First-principles data

With HSE06 ΔSCF on r²SCAN+rVV10 geometries, we obtain for a surface Y atom (bonded to 5 O, and to O of the adsorbate; 0.8 Å below the adsorbate-free surface's top heavy atom) beside reacted hexafluoroacetylacetone (enol) (split into C5HF6O2 (on Y) and H (on O)) on clean bixbyite Y2O3(111) surface (adsorption density 0.52 nm⁻²) (remark: its lab check passed, but had no case like this; other products may be lower; less sure for a transition metal in a compound) a core-level Y 3d5/2 binding-energy shift (relative to the substrate's own line) of 0.50 eV.
Calculations on a zinc–carbon defect pair (Zn_Ga–C_O) in β-gallium oxide (C2/m) (charge 0, spin 1/2, on the Ga site with 4 O at a mean 1.84 Å and the O site with 3 Ga at a mean 1.87 Å, about C1 symmetry, nucleus: C with 1 O at 1.46 Å, 2 Ga at 1.99 to 2.00 Å and 1 Zn at 2.15 Å, part of the defect and with the most spin) with HSE06 yield an isotropic ¹³C hyperfine coupling a of 79.2 MHz, an axial ¹³C hyperfine coupling b (A∥ = a + 2b) of 65.6 MHz, a net spin on the atom (in its Voronoi cell) of 0.651 electrons, a net s spin on the atom (in its PAW sphere) of 0.023 electrons and a net p spin on the atom (in its PAW sphere) of 0.354 electrons.
Calculations on the dissociation of adsorbed AlH(CH3)2 into adsorbed AlH(CH3) and CH3 on the Al/Ir-terminated IrAl(110) surface bearing 9.8 F atoms per nm² (supercell area of 1.02 nm²) with harmonic transition-state theory on r²SCAN+rVV10//rev-vdW-DF2 (remark: the same calculation in rev-vdW-DF2 missed its lab check on clean surfaces' barriers; the surface itself rearranges; the layer rearranges into a higher form than its reference, and a lower one may exist; an adsorbed state may be short-lived; it may split as it lands; the layer has a lower arrangement that the search missed; the saddle has no imaginary mode on a rigid slab; the search may have missed a lower arrangement of the layer; may include a further rebuilding of the surface) yield a log10 of the forward rate constant in s⁻¹ (200 °C) of 9.9, a log10 of the forward rate constant in s⁻¹ (300 °C) of 10.4 and a log10 of the forward rate constant in s⁻¹ (400 °C) of 10.7.
Calculations on HfS2 (P-3m1) with V on 4.17% of the Hf sites (6.2×10²⁰ cm⁻³) (bulk layered crystal, periodic array of neutral dopants, at the undoped r2SCAN+rVV10 lattice, no spin-orbit coupling) with TASK on r²SCAN+rVV10 geometries (remark: not checked against measurements) yield a calculated mean energy of the second-lowest majority-spin V d level in the gap (above the valence band edge) of 0.66 eV, a calculated bottom of the second-lowest majority-spin V d level in the gap (above the valence band edge) of 0.63 eV, a calculated top of the second-lowest majority-spin V d level in the gap (above the valence band edge) of 0.67 eV, a filling of the second-lowest majority-spin V d level in the gap of 0.0 % and a share on V of the second-lowest majority-spin V d level in the gap of 81 %.
Calculations on a surface Pt atom (bonded to H and 9 Pt; level with the adsorbate-free surface's top heavy atom; one of 3 alike) beside the adsorbed product of the step SiHMe3 → SiMe3* + H* on pristine platinum (111) substrate (adsorption density 0.94 nm⁻²) with RPBE ΔSCF on r²SCAN+rVV10 geometries (remark: its lab check passed, but had no case like this; the program warned about the relaxation's electronic state; the product may have lower forms) yield a core-level Pt 4f7/2 binding energy (from the Fermi level, calibrated to one measured line) of 70.84 eV and a core-level Pt 4f7/2 binding-energy shift (relative to the substrate's own line) of -0.22 eV.
Calculations on gaseous BBr2(SH) (name: dibromo(sulfanyl)borane) with G0W0@ωB97X-D3(BJ)//ωB97X-D3(BJ) yield a binding energy of occupied level 1 (counted from the highest, with levels of like energy grouped) of 10.6 eV, a binding energy of occupied level 2 (counted from the highest, with levels of like energy grouped) of 10.7 eV, a binding energy of occupied level 3 (counted from the highest, with levels of like energy grouped) of 11.2 eV, a binding energy of occupied level 4 (counted from the highest, with levels of like energy grouped) of 12.7 eV, a binding energy of occupied level 5 (counted from the highest, with levels of like energy grouped) of 12.8 eV and a binding energy of occupied level 6 (counted from the highest, with levels of like energy grouped) of 13.8 eV.
Calculations on gaseous SnH3(NMe2) (name: (dimethylamido)trihydridotin) with G0W0@ωB97X-D3(BJ)//ωB97X-D3(BJ) (remark: not checked against measurements) yield a binding energy of occupied level 8 (counted from the highest, with levels of like energy grouped) of 15.2 eV, a binding energy of occupied level 9 (counted from the highest, with levels of like energy grouped) of 15.4 eV, a binding energy of occupied level 10 (counted from the highest, with levels of like energy grouped) of 17.3 eV, a binding energy of occupied level 11 (counted from the highest, with levels of like energy grouped) of 20.1 eV, a binding energy of occupied level 12 (counted from the highest, with levels of like energy grouped) of 22.8 eV and a binding energy of occupied level 13 (counted from the highest, with levels of like energy grouped) of 27.3 eV.
Calculations on an O atom (bonded to C, and to Zr of the surface) of intact adsorbed CF3COOH on bare monoclinic ZrO2(-111) (coverage 0.75 per nm²) with r²SCAN ΔSCF on r²SCAN+rVV10 geometries (remark: its lab check passed, but had no case like this; at best metastable, as a reacted form is lower; a bond of the surface opens) yield a core-level O 1s binding energy (from the vacuum level of the adsorbate-free surface, calibrated to one measured line) of 536.47 eV, a core-level O 1s binding-energy shift (relative to the substrate's own line) of 1.32 eV, an initial-state part of the O 1s shift (relative to the substrate's own line) of 0.15 eV and a final-state (screening) part of the O 1s shift (relative to the substrate's own line) of 1.17 eV.
Calculations on B at the Σ13 (431)[-111] symmetric tilt grain boundary in bcc W (one solute atom per 1.02 nm²) with r²SCAN (remark: not checked against measurements) yield a free-surface segregation energy from an interstitial site in bulk W (negative if bound) (solute left where the cleavage finds it) of -2.66 eV.
Calculations on CH3C(CH3)N* → CH3C(CH2)N* + H* on Al/Cu-terminated η2-CuAl(001) (axes b < c < a) with harmonic transition-state theory on optB88-vdW//rev-vdW-DF2 (remark: the same calculation in rev-vdW-DF2 missed its lab check on barriers) yield a log10 of the forward rate constant in s⁻¹ (200 °C) of 2.2, a log10 of the forward rate constant in s⁻¹ (300 °C) of 3.9, a log10 of the forward rate constant in s⁻¹ (400 °C) of 5.0 and a log10 of the backward rate constant in s⁻¹ (300 °C, per site at unit coverages) of 3.3.
Calculations on one Ar atom in amorphous-phase GeSe with transition-state theory on r²SCAN+rVV10 (remark: not checked against measurements; a learned potential made the glass; uncertain by an order of magnitude or more; a real film may be far more permeable; in some cells the top is approximate, as no saddle converged, or what the saddle joins is unconfirmed, or the barrier is only a lower bound for its path, or a lower path may be missing) yield a log10 of the permeability in mol/(m s Pa) (dilute gas, 25 °C, median over 5 cells) of -40.1, a log10 of the permeability in mol/(m s Pa) (dilute gas, 200 °C, median over 5 cells) of -30.4 and a log10 of the permeability in mol/(m s Pa) (dilute gas, 400 °C, median over 5 cells) of -25.5.
Calculations on V_Ga near the interface of Al2SiO5 with the (0001) face of GaN (1.5 Å inside GaN from its N-polar (000-1) interface with Al2SiO5 (interface 2), bonded to 4 N) with HSE06 (remark: one site in one model; this method missed its lab check) yield an isotropic N-14 hyperfine coupling of the atom with the most spin (charge state -2) of 34.7 MHz.
With r²SCAN-D4//ωB97X-D3(BJ), we obtain for the reactant complex of the gas-phase ligand exchange GaH2(CH3) + AlH3 → GaH3 + AlH2(CH3) (singlet) (remark: not checked against measurements) an enthalpy at 298 K relative to the separated reactants of -139.9 kJ/mol.
Calculations on an O atom (neighbours Zn at 1.95 Å (which has 4 O), Zn at 2.04 Å (5 O), Zn at 2.05 Å (4 O), Zn at 2.11 Å (4 O); 1.92 Å from the defect) at an O vacancy (charge +2; the missing O was bonded to 4 Zn; nearest metals Zn at 1.9 Å, Zn at 2.0 Å, Zn at 2.1 Å, Zn at 2.5 Å and Zn at 2.9 Å) in amorphous In-Zn oxide (In:Zn = 1:5) with r²SCAN with a full core hole (remark: such values missed their lab check; a learned potential made the glass) yield a shift of the onset of the O K-edge absorption (relative to the same atom without the defect) of 0.20 eV and a shift of the centroid of the O K-edge absorption (relative to the same atom without the defect) of -0.22 eV.
Calculations on the etch step (*GeH)(*Si)2SiH + Cl2(g) → (*Si)2SiHCl + *GeHCl (Cl2 breaking the Si-Ge dimer bond) on (2×1)-reconstructed Si0.5Ge0.5(100) surface with each dimer atom terminated by one hydrogen atom (attack on the 2.46 Å bond of Si, initial distances to H, Si, Si and Ge of 1.49, 2.35, 2.36 and 2.46 Å respectively, 1.22 nm² slab cell) with RPBE//r²SCAN+rVV10 (remark: not checked against measurements; one random arrangement of the alloy) yield an adsorption energy before reaction (negative if bound) of 0.09 eV and a reaction energy (from the separated reactants to the product, at the best site found) of -2.57 eV.
Calculations on Ir on Al's site in GaAlSb2 (P-4m2) (an ordered alloy) with DD-RSH-CAM (remark: a lower state may be missing) yield a zero phonon line (hole capture at charge -1) of 0.75 eV, a relaxation energy (hole capture at charge -1) of 0.14 eV, a mean phonon energy (hole capture at charge -1) of 17 meV, a lower bound on the Huang Rhys factor (hole capture at charge -1) of 8.1, a classical barrier to nonradiative capture (hole capture at charge -1) of 0.70 eV and an emission peak if radiative (hole capture at charge -1) of 0.62 eV.
With DD-r²SCAN + one-dimensional multiphonon theory with HSE06 coupling, we obtain for interstitial Al in alpha-Al2O3 (R-3c) (net spin 0 μB at charge -1 and 1 μB at charge -2, in a metastable form at charge -1) (remark: a lower electronic state was found; from an extrapolated curve; other routes probably dominate; such values missed their lab check badly, and real capture can be far faster) a direct multiphonon capture cross-section at 300 K (electron capture at charge -1) of 9.6e-21 cm².
With HSE06, we obtain for hydrogen in an interstitial position complexed with substitutional vanadium on the silicon site in 4H-silicon carbide (P6_3mc) (4H polytype, charge +1, spin 1/2, on the quasi-cubic site of Si, about C1 symmetry, nucleus: C with 3 Si at 1.87 to 1.88 Å and 1 V at 1.92 Å, 1.92 Å from the atom with the most spin) a principal ¹³C hyperfine value (smallest in size) of -9.96 MHz, a principal ¹³C hyperfine value (middle in size) of -16.0 MHz, a principal ¹³C hyperfine value (largest in size) of -17.5 MHz and a core-polarization part of the isotropic ¹³C hyperfine coupling of 2.29 MHz.
With HSE06, we obtain for V_O–2F complex near the interface of m-HfO2(001) on a-SiO2 (distance from interface 1 into the amorphous SiO2: 0.6 Å) (remark: one site in one model) a net spin moment (charge state -1) of 1 μB and a largest Hirshfeld spin of one atom, on Hf (charge state -1) of 0.42 μB.
With rev-vdW-DF2, we obtain for an ordered monolayer of the phosphonic acid C4H11O3P (R-PO(OH)2 → RPO3H* + H*, R = butyl, H* on a surface anion) on bare rutile TiO2(110) (3.49 molecules per nm², 2 per cell) (remark: this kind of calculation missed its lab check; sensitive to the slab's thickness; such tilts were far too large; protons moved, so the layer isn't quite the equation's product) a mean tilt of the tails from the surface normal of 57 degrees.
Calculations on an O atom (neighbours In at 2.07 Å (which has 5 O), In at 2.10 Å (5 O), In at 2.13 Å (5 O); 2.63 Å from the defect) at an O vacancy (charge 0; the missing O was bonded to 3 In and 1 Zn; nearest metals In at 1.6 Å, In at 2.1 Å, In at 2.4 Å, Zn at 2.7 Å and In at 3.7 Å) in indium zinc oxide (amorphous, 2 In per 1 Zn) (1 eV line broadening, absolute energy scale set by the measured peak of ZnO) with r²SCAN with half a core hole (remark: such values missed their lab check; a learned potential made the glass; it may ionize in a larger cell) yield a peak energy of the O K-edge absorption (5th of 6 peaks) of 543.8 eV and a peak energy of the O K-edge absorption (6th of 6 peaks) of 546.7 eV.
Calculations on a tin–sulfur defect pair (Sn_Hf–S_O) in monoclinic hafnium oxide (lowest-energy configuration for each charge state) with r²SCAN (remark: not checked against measurements) yield a lowest principal value of the elastic dipole (positive if it expands the crystal) (charge -2, Fermi level at the valence band top) of 13.1 eV, a middle principal value of the elastic dipole (positive if it expands the crystal) (charge -2, Fermi level at the valence band top) of 27.4 eV and a highest principal value of the elastic dipole (positive if it expands the crystal) (charge -2, Fermi level at the valence band top) of 40.3 eV.
With PBEsol + Landauer transport, we obtain for the Co-doped Σ3 (112)[1-10] symmetric tilt grain boundary of fcc Rh (dopant on Rh site, 1.41 dopant atoms/nm²) (remark: the same calculation in r2SCAN missed its lab check on pure metals' clean boundaries; what a magnetic solute adds depends strongly on the functional; may not be converged) a specific resistance of one spin channel alone (spin up) of 0.790 fΩ m² and a specific resistance of one spin channel alone (spin down) of 0.818 fΩ m².
With HSE06, we obtain for Hf0.5Zr0.5O2:(Al,H) in the polar Pca2₁ phase, 3.12% cation-site Al and 1.56% anion-site H (stress-free, Zr16Hf15AlO63H SQS supercell, one configuration) (remark: not checked against measurements) a calculated band gap (counting any defect levels) of 5.6 eV.